Computed values

| Formula | Symmetry | Case | Method | Calculated band gap Eg [eV] |
|---|---|---|---|---|
| GaIn₃N₄ | R3̄m | (112̄0)-oriented surface, t_film = 8.0 Å | vdW-DF2 | 0.0 |
| ZnRhSr | P4/nmm | (100)-oriented surface, t_film = 11.2 Å | PBEsol | 0.0 |
| HfFePtAl | F-43m | - | mBEEF | 0.0 |
| Mo4C3 | R3m | (11-20) surface, 4.5 Å film | HSE12 | 0.0 |